Simulation summary

| Crystal | Space group | Theory | Result |
|---|---|---|---|
| TaMoCo6 | P4/mmm | PET-OMat-S (machine-learned potential) | Hill shear modulus 122.2 GPa; E$_{VRH}$ 310.5 GPa; second-order elastic constant C$_{11}$ 333.1 GPa; second-order elastic constant C$_{12}$ 176.2 GPa; second-order elastic constant C$_{13}$ 170.5 GPa; second-order elastic constant C$_{33}$ 332.9 GPa |
| Fe$_{2}$PdNi | Pmm2 | EAM (force field) | Hill shear modulus 41.99 GPa; E$_{VRH}$ 114.8 GPa; ν$_{H}$ 0.367; polycrystalline longitudinal sound velocity 4.672 km s⁻¹; polycrystalline shear wave velocity 2.139 km s⁻¹; θ$_{D}$^el 309.0 K |